| formula | space group | functional | result |
|---|---|---|---|
| Ta$_{3}$NbAu$_{8}$ | Immm | PBEsol | D(E) averaged from about 0.4 eV below to about 0.4 eV above E$_{F}$ 0.347 states/eV per atom; G$_{Hill}$ 73.75 GPa; polycrystalline Young's modulus (Hill) 198.6 GPa; ω$_{max}$(Γ) of the simulation cell 193.8 cm^-1; alloy formation enthalpy from the P6/mmm parent compounds NbAu$_{2}$ and TaAu$_{2}$ -1.218 meV per atom; ν$_{VRH}$ 0.346 |
| NbPt$_{12}$Zn$_{3}$ | P4/mmm | PBEsol | D(E) averaged from about 0.4 eV below to about 0.4 eV above E$_{F}$ 0.653 states/eV per atom |